Calculated properties

amorphous-phase GeSe, reaction Ge-Ge + HF → Ge-F + H-Ge of one molecule with one Ge-Ge bond, at one 2.59 Å bond picked for a low transition state, with the attacked Ge bonded to 2 Se and 1 Ge, and the leaving Ge to 3 Se and 1 Ge at angles of 107°, 116° and 122° to the bond, in the product by r2SCAN+rVV10 (remark: a learned potential made the glass) → Bader charge of the attacked Ge 0.99 e, Bader charge of the leaving Ge 1.06 e, Bader charge of the molecule's F -0.77 e, Bader charge of the transferred H -0.21 e